DFT results

Crystal & Space group & Case & Method & Cell length a [angstrom] & Unit cell dimension c [angstrom] & Volumetric mass density [g/cm^3] & Nearest-neighbor distance averaged over all atoms [angstrom] & Shortest Se–X distance (X in the first shell) [angstrom] & Maximum distance from Se to its first-shell neighbors [angstrom] \\
\hline
As4Se3 & R-3m & at 1.5 GPa & r2SCAN+D3(BJ) & 3.742 & 37.88 & 5.819 & 2.603 & 2.603 & 2.767 \\